Simulation summary

ZrVNi4 (C2/m), (1 0 0) facet, 7.8 Å film | PBEsol | mean nearest-neighbour distance 2.455 Å | height difference between the highest and lowest nuclei in the film 6.274 Å | shortest nearest-neighbor distance 2.402 Å
Pt (Fm-3m), (001) surface, 11.9 Å film | PBE | mean nearest-neighbour distance 2.780 Å | height difference between the highest and lowest nuclei in the film 9.807 Å | shortest nearest-neighbor distance 2.768 Å
RhPbBi (Ima2), (0 1 0) facet, 10.1 Å film | PBEsol | mean nearest-neighbour distance 2.746 Å | height difference between the highest and lowest nuclei in the film 9.110 Å | shortest nearest-neighbor distance 2.681 Å
Fe3Co2, (0001) film, about 8 Å thick ({111} on the underlying cubic axes), with Pd for the outermost Co | PBE | mean nearest-neighbour distance 2.439 Å | height difference Δz between the highest and lowest atoms 7.570 Å | distance from a substituent to the closest unsubstituted atom of the slab 2.505 Å
C40 niobium digermanide, (0001) facet, 9.1 Å film | PBE | mean nearest-neighbour distance 2.641 Å | height difference between the highest and lowest nuclei in the film 7.093 Å | shortest nearest-neighbor distance 2.592 Å
GaAlO3 (R3c), (11-20) facet, 4.9 Å film | PBEsol | mean nearest-neighbour distance 1.835 Å | height difference between the highest and lowest nuclei in the film 4.261 Å | shortest nearest-neighbor distance 1.758 Å
ZrSiC2 (R3m), (11-20) surface, 4.9 Å film | PBEsol | mean nearest-neighbour distance 1.930 Å | height difference between the highest and lowest nuclei in the film 3.588 Å | shortest nearest-neighbor distance 1.818 Å
TiAl3-type Pd3In (I4/mmm), (1 0 0) facet, 8.2 Å film | PBEsol | mean nearest-neighbour distance 2.727 Å | height difference between the highest and lowest nuclei in the film 6.136 Å | shortest nearest-neighbor distance 2.706 Å
FeMnSSe (R3m), (11-20) facet, 3.5 Å film | PBEsol | mean nearest-neighbour distance 2.251 Å | height difference between the highest and lowest nuclei in the film 3.064 Å | shortest nearest-neighbor distance 2.171 Å
hexagonal close-packed ruthenium, (11-20) facet, 8.2 Å film | PBE | mean nearest-neighbour distance 2.598 Å | height difference between the highest and lowest nuclei in the film 6.608 Å | shortest nearest-neighbor distance 2.594 Å
Li2LuBiS4 (C2/m), (0 1 0) facet, 5.8 Å film | PBEsol | mean nearest-neighbour distance 2.551 Å | height difference between the highest and lowest nuclei in the film 4.013 Å | shortest nearest-neighbor distance 2.479 Å
PtSn4-type IrSn4, (1 1 0) facet, 11.3 Å film | PBE | mean nearest-neighbour distance 2.710 Å | height difference between the highest and lowest nuclei in the film 10.37 Å | shortest nearest-neighbor distance 2.671 Å
SrAl2Si2 (P-3m1), (10-11) facet, 9.8 Å film | PBE | mean nearest-neighbour distance 2.607 Å | height difference between the highest and lowest nuclei in the film 9.213 Å | shortest nearest-neighbor distance 2.396 Å
WAl12 (Im-3), (001) surface, 11.3 Å film | PBEsol | mean nearest-neighbour distance 2.688 Å | height difference between the highest and lowest nuclei in the film 10.01 Å | shortest nearest-neighbor distance 2.618 Å
MgAgAs-type LuAuSn, (1 1 0) facet, 7.0 Å film | PBEsol | mean nearest-neighbour distance 2.819 Å | height difference between the highest and lowest nuclei in the film 4.956 Å | shortest nearest-neighbor distance 2.780 Å
MgTiO3, (0001) film, about 9 Å thick, with Sr for the outermost Mg | PBEsol | mean nearest-neighbour distance 1.939 Å | height difference Δz between the highest and lowest atoms 8.246 Å | distance from a substituent to the closest unsubstituted atom of the slab 2.323 Å
B1 calcium telluride, (1 1 0) facet, 4.5 Å film | PBEsol | mean nearest-neighbour distance 2.991 Å | height difference between the highest and lowest nuclei in the film 2.571 Å | shortest nearest-neighbor distance 2.991 Å
CdZnSe2 (R3m), (11-20) surface, 4.1 Å film | PBEsol | mean nearest-neighbour distance 2.420 Å | height difference between the highest and lowest nuclei in the film 2.696 Å | shortest nearest-neighbor distance 2.365 Å
Ca2SeTe (R3m), (11-20) facet, 7.1 Å film | r2SCAN | mean nearest-neighbour distance 2.834 Å | height difference between the highest and lowest nuclei in the film 5.222 Å | shortest nearest-neighbor distance 2.739 Å
PtNiSi2 (Pmn2_1), (0 1 0) facet, 10.8 Å film | PBE | mean nearest-neighbour distance 2.349 Å | height difference between the highest and lowest nuclei in the film 9.730 Å | shortest nearest-neighbor distance 2.299 Å
β-gallium selenide, freestanding sheet, 1 layer | r2SCAN+D3(BJ) | mean nearest-neighbour distance 2.446 Å | height difference Δz between the highest and lowest atoms 4.756 Å | lattice parameter a 3.752 Å
rhodium silicide (RhSi) (P2_1/c), (0 1 0) facet, 4.6 Å film | PBE | mean nearest-neighbour distance 2.376 Å | height difference between the highest and lowest nuclei in the film 2.839 Å | shortest nearest-neighbor distance 2.360 Å
In2PAs (R3m), (11-20) facet, 6.3 Å film | r2SCAN | mean nearest-neighbour distance 2.571 Å | height difference between the highest and lowest nuclei in the film 4.849 Å | shortest nearest-neighbor distance 2.514 Å
AuPt, (110)-oriented slab, about 8 Å thick, with Li for the outermost Au | PBEsol | mean nearest-neighbour distance 2.673 Å | height difference Δz between the highest and lowest atoms 5.717 Å | distance from a substituent to the closest unsubstituted atom of the slab 2.712 Å